Calculated properties

crystal  symmetry  experimental value  functional  calculated band gap [eV]
Cd3IrO6  R3, No. 146  -  r2SCAN  0.55
La2O12Re4Sr  Pm, No. 6  -  HSE06  2.34
β-cristobalite AlO4P  -  AlO4P (phase not stated): optical gap = 8.1 eV  HSE06  7.13
SrC3  Pnnm  -  r2SCAN+rVV10  0.00